DFT results

compound & space group & system & method & remark & result \\
\hline
Ni$_3$La$_7$ & P6$_3$mc & r2SCAN structure & LAK + Boltzmann transport with a constant mean free path & the same calculation in r2SCAN missed its lab check & ordinary weak-field Hall coefficient at 295 K (negative if electron-like) (field along a) 3.43 ×10⁻¹⁰ m³/C; ordinary weak-field Hall coefficient at 295 K (negative if electron-like) (field along c) -8.51 ×10⁻¹⁰ m³/C; ordinary weak-field Hall coefficient at 295 K (negative if electron-like) (averaged over directions) -0.551 ×10⁻¹⁰ m³/C \\
P-doped amorphous SiO2 (PSG) with eight Si atoms for every P atom (simulation cell Si$_{32}$P$_4$O$_{74}$) & - & one NH3 molecule, at one cell's bottleneck, in a ring of 7 Si, 2 P and 9 O atoms, centred 2.32 Å from the nearest atom of the undisturbed glass, closest contact H to O 2.05 Å, at the transition state & r²SCAN+rVV10 & the glass is a bond-switching model & Bader charge of the molecule 0.04 e; longest bond length in the molecule 1.020 Å; largest displacement of an atom of the glass 0.49 Å; strain energy of the glass 0.50 eV \\
pristine copper (111) substrate & - & surface Cu atom (bonded to 9 Cu, and to I of the adsorbate; level with the adsorbate-free surface's top heavy atom; one of 6 alike) beside reacted I2 (split into 2 × I (on Cu)), coverage 1.14 per nm² & r²SCAN+rVV10 & other products may be lower & shortest bond length Cu-Cu 2.49 Å; longest bond length Cu-Cu 2.58 Å; bond length Cu-I (to the adsorbate) 2.66 Å \\
antipolar orthorhombic (Pbca) HfO2 with Sr on 3.12% of the cation sites and compensating vacancies on 1.56% of the O sites & - & clamped to the polar phase's (001) plane at 0% biaxial strain, in its own lowest orientation, one quasi-random Hf31SrO63 cell & DFT (PBEsol) & not checked against measurements & energy relative to the polar Pca21 film -15.1 meV per formula unit \\